First-principles data

Q: What does r2SCAN+rVV10 give for Pt4Cu5Al3 (space group P3m1)?
A: The N(E) within ~0.4 eV of E_F is 0.319 states/eV per atom.